Computed values

Formula; Space group; Method; Result
PuGa6; P4/nbm; DFT (r2SCAN); "electrons per atom (filled shells, Ga 4p) 1.9; band centre from the Fermi level (filled shells, Ga 4p) -3.58 eV"
tetragonal BeAl₂SiN₄; I4̄2m, tetragonal; r2SCAN + SOC; r2SCAN gap with the coupling 4.03 eV
monoclinic zirconium nickel palladium antimonide Zr₃Ni₂Pd₂Sb₄; Pm, monoclinic; DFT (r2SCAN); bulk modulus 113 GPa
monoclinic intermetallic La₄PtAl; P2₁/m, monoclinic; DFT (r2SCAN); energy of formation -0.6 eV per atom
RuOF2; P21; DFT (r2SCAN); "electron mass (at 3° from a) 1.6 m_e; electron mass (along b) 1.6 m_e; electron mass (at 3° from the normal to the ab plane) 11 m_e"
Hf2GeP; P63/mmc; DFT (r2SCAN); "nearest neighbours (Hf–P) 2.61 Å; nearest neighbours (Hf–Ge) 2.74 Å"
K2La2SnS6; C2/m; hybrid DFT (HSE06); calculated band gap 2.4 eV
Ba2Pt3AgZn4; P-4m2; DFT (r2SCAN); "interband ε2 (3 eV) 9.2; interband ε2 (5 eV) 3.8"